First-principles data

Formula	System	Method	Remark	Result
hexagonal boron nitride	Ru substituting for B	r2SCAN+rVV10	the spin is unsure	local moment on the Ru atom (charge 0, in its PAW sphere) 0.73 μB; local moment on the Ru atom (charge -2, in its PAW sphere) 0.48 μB
Co–Br pair (neutral atoms, isolated)	unrestricted formalism, lowest electronic state obtained	scalar-relativistic Hartree-Fock	unlike r2SCAN's	net number of unpaired spins (0.4 Å apart) 4; net number of unpaired spins (0.5 Å apart) 4; net number of unpaired spins (1.6 Å apart) 4; net number of unpaired spins (1.8 Å apart) 4; net number of unpaired spins (2 Å apart) 4
GaAs (gallium monoarsenide)	Sn substituting for Ga	hybrid DFT (HSE06)	this method missed its lab check	highest stable charge 1 e; lowest stable charge 0.00 e
antipolar Pbca HfO₂ co-doped with 6.25% Al and 6.25% Sc on the cation sublattice and charge-compensated by 3.12% vacancies on the O sublattice	zero pressure, one Hf₂₈Al₂Sc₂O₆₂ SQS	r2SCAN+rVV10	-	volume per cation site 32.52 Å³